Computed values

When the 4H phase of YScO3 (relaxed to zero stress, P31c symmetry) is calculated with HSE06 on r2SCAN+rVV10 geometries (remark: not checked against measurements; the 4H hexagonal cell is probably only metastable; the 4H hexagonal cell's phonons weren't tested), the theoretical energy gap is 5.72 eV.

When perovskite CaTiO3 with 1 Y for Ti and 1 Nb for Ti in 8 formula units (lowest arrangement found, stress-free, space group P1) is calculated with DD-PBE0 on r2SCAN+rVV10 geometries (remark: not checked against measurements), the theoretical energy gap is 4.01 eV.

When Ba-doped m-HfO2 (P21/c), 3.12 cat% Ba, with 1.56% compensating O vacancies (zero external stress, random alloy modelled by one Hf31BaO63 SQS) is calculated with HSE06 hybrid DFT (remark: not checked against measurements), the theoretical energy gap (counting any defect levels) is 5.67 eV.

When monoclinic (P21/c) HfO2 where Gd and Ce occupy 12.5% and 6.25% of the cation sites and compensating vacancies occupy 3.12% of the O sites (zero external stress, random alloy modelled by one Hf26Gd4Ce2O62 SQS) is calculated with HSE06 on r2SCAN+rVV10 geometries (remark: not checked against measurements; 4f levels left out), the theoretical energy gap (counting any defect levels) is 3.71 eV.